## PdGeRuO6 (P4_2nm, tetragonal)
r2SCAN results
bulk modulus: 244 GPa

## BaYAgS3 (Cmcm, orthorhombic)
r2SCAN results
band centre from the valence band top (filled shells, S 3p): -2.19 eV

## Ge13Si16P3 (P1, triclinic)
r2SCAN results
states at the Fermi level: 0.22 per eV per atom

## NaSn3SbTe5 (R3m, rhombohedral)
r²SCAN+rVV10 results
energy above hull: 2 meV/atom
cohesive energy: 3.07 eV/atom
density: 5.95 g/cm³
formation energy with spin-orbit coupling: -0.370 eV/atom